We ran HSE06 on r2SCAN geometries on nickel interstitial at the P-core 30-degree Shockley partial in GaP (gallium phosphide) (F$\bar{4}$3m, #216) (Burgers vector 1/6⟨112⟩, line along ⟨110⟩, glide plane (111), core structure: glide set, with its core atoms paired along the line, one defect per 15.4 Å of line) (remark: not checked against measurements) and found that its thermodynamically stable defect charge state at the core, midgap Fermi level is -1 e, its most stable charge state in the bulk with the Fermi level at mid-gap is 0.00 e and its Fermi level above the bulk VBM at which the defect in the bulk changes between charge states +1 and 0 is 0.70 eV.
We ran HSE on B on Si's site next to interstitial F in alpha-quartz SiO2 (P3221) (charge -1, spin 1/2, about C1 symmetry, nucleus: B with 3 O at 1.36 to 1.37 Å, part of the defect, 3.24 Å from the atom with the most spin) and found that its ¹¹B quadrupolar coupling constant C$_{Q}$ is 3.33 MHz, its η$_{Q}$ is 0.07 and its Voronoi spin population of the atom is 0.000 electrons.
When a surface Ru atom (bonded to 9 Ru, and to C of the adsorbate; 1.2 Å below the adsorbate-free surface's top heavy atom; one of 2 alike) beside intact adsorbed MgCp2 on (2×2)-O_hcp/Ru(0001) at θ_O = 0.25 (coverage 0.99 per nm²) is calculated with r2SCAN on r2SCAN+rVV10 geometries (remark: partly dissociated, with a bond stretched by over 18%), the Q$_{Bader}$ of Ru (ground state) is 0.03 e and the final-state partial charge on Ru from Bader analysis, including the charge of the core hole is -0.24 e.
We ran HSE on one added water molecule (whole or as two hydroxyls) in amorphous InGaZnO4 of low density (5.24 g/cm³) (at a site beside a void where it rests at charge 0 as two hydroxyls, with O bonded to Zn at 2.04 Å, In at 2.15 Å, In at 2.61 Å, and O bonded to Zn at 1.90 Å, Zn at 2.00 Å, Fermi level at the conduction band minimum, against water vapour) (remark: a learned potential made the glass; not checked against measurements, and a related check on crystals missed; without dispersion; one site in one model) and found that its ΔE$_{f}$ (charge 0) is -1.24 eV.
We ran r2SCAN ΔSCF on HSE06 geometries on an added N atom (bonded to 3 C at 1.55 to 1.59 Å; 3.2 Å into the 4H-SiC from the interface at the Si face (0001) of 4H-SiC) at a C vacancy with 3 N in place of 3 Si beside it (charge +3; 3.7 Å into the 4H-SiC from the interface at the Si face (0001) of 4H-SiC) in a stack of SiO$_{2}$/4H-SiC (polar faces) (remark: atoms' shifts narrowly missed their lab check; one small model of the interface; includes a wider rearrangement of the stack; atoms move off their sites) and found that its N 1s core-level binding energy referenced to the VBM of 4H-SiC and calibrated against one experimental peak is 399.06 eV.
We ran HSE on a vacancy of Sn in rutile SnO2 (P42/mnm) (charge -3, spin 1/2, about C1 symmetry, nucleus: Sn with 6 O at 2.06 to 2.07 Å, 3.56 Å from the atom with the most spin) (remark: the isotropic part lacks core polarization) and found that its a$_{iso}$(¹¹⁹Sn) is 23.5 MHz and its ¹¹⁹Sn dipolar hyperfine coupling T (A∥ = a$_{iso}$ + 2T) is -0.87 MHz.
We ran r2SCAN-D4//ωB97X-D3(BJ) on gaseous InHCl2 (name: dichlorohydridoindium) (remark: not checked against measurements) and found that its ionisation energy (vertical) is 10.73 eV, its first adiabatic ionization energy is 10.30 eV, its VEA is 0.55 eV, its EA_ad is 1.82 eV and its negative-ion vertical detachment energy is 2.78 eV.
When wurtzite AlN doped with 8.33% Sc on the cation sites ((0001) film at 0% biaxial strain, one quasi-random Al44Sc4N48 cell) is calculated with r2SCAN+rVV10 (remark: not checked against measurements), the longitudinal wave velocity along the c axis at constant electric displacement is 10.50 km/s.
When the gas-phase reaction Ni(allyl)Cp + AlH$_{3}$ → NiHCp + AlH$_{2}$(CH$_{2}$CHCH$_{2}$) is calculated with PBE0-D3(BJ)//ωB97X-D3(BJ) (remark: not checked against measurements), the enthalpy of reaction at 298 K is 64.1 kJ/mol.
We ran PBEsol + Boltzmann transport with a constant mean free path on intermetallic La$_{2}$IrIn$_{8}$ (P4/mmm, #123) (r2SCAN structure) (remark: not checked against measurements) and found that its transverse orbital magnetoresistance Δρ/ρ at Bλ = 100 T nm (averaged over three axes) is 4.0 %, its transverse orbital magnetoresistance Δρ/ρ at Bλ = 1000 T nm (averaged over three axes) is 79 %, its orbital Δρ$_{∥}$/ρ$_{0}$ averaged over three axes at Bℓ = 100 T·nm is 1.8 % and its orbital Δρ$_{∥}$/ρ$_{0}$ averaged over three axes at Bℓ = 1000 T·nm is 24 %.
When the aqueous cleavage of the Ti-N bond of Ti(NH2)3-NHTi(NH2)3 (a cluster model of a nitrogen-rich nitride of Ti) by HO2⁻ (keeping its O-O bond) (3 further explicit waters, etchant at 1 mol/L, direct path with no adduct) is calculated with B3LYP-D4/C-PCM (remark: this method missed its lab check; the metal has fewer neighbors than in many solids, so may react far more easily than its film; the metal may hold too few waters; ωB97M-V's barriers on metals are below measured ones; forms with a further bridge, which can be much lower, were left out), the Gibbs free energy increase at 25 °C between the two points that define the ωB97M-V barrier is 46.5 kJ/mol.
We ran HSE on a substitutional Ru impurity at the Ti site in anatase titanium dioxide and found that its highest stable charge state is 4 e.
When the reaction Al (adatom) + Si (top layer) → Al (top layer) + Si (adatom) (an adatom's exchange into the top layer) on clean Si0.75Ge0.25(001)-2×1, strained to the lattice of Si (−1.0%) (2.36 nm² cell) is calculated with r2SCAN+rVV10 (remark: not checked against measurements; one random arrangement of the alloy), the barrier height is 1.37 eV and the activation energy for the back reaction is 1.11 eV.
We ran optB86b-vdW on r2SCAN geometries on W migration by the vacancy mechanism in RuTi (Pm-3m) (on Ti's site, paired with a vacancy of Ti) (remark: the same calculation in r2SCAN missed its lab check) and found that its Q at fixed vacancy concentration is 3.40 eV.
We ran ωB97M-V/SMD//B3LYP-D4 with no outer waters on the [Ru(C$_{8}$H$_{5}$O$_{4}$)(OH)(H$_{2}$O)$_{4}$]⁺ cation in water (octahedral, doublet, ligand bound by 1 carboxyl O, protonated at carboxyl O; ligand, in any protonation state: phthalate) and found that its HOMO level is -9.217 eV, its orbital energy of the possibly diffuse LUMO is -0.589 eV, its ΔG$_{solv}$ (implicit solvent) is -359.5 kJ/mol and its dipole moment (origin at the center of mass) is 14.85 D.
When tricarbonyl(1,3-cyclohexadiene)ruthenium adsorbed on Si(100)-(2×1), with one Cl on each dimer atom (coverage 0.85 per nm², intact) is calculated with ωB97M-V//r2SCAN+rVV10 (remark: not checked against measurements), the adsorption energy, defined as E(adsorbate/surface) − E(surface) − E(free adsorbate) is -0.51 eV.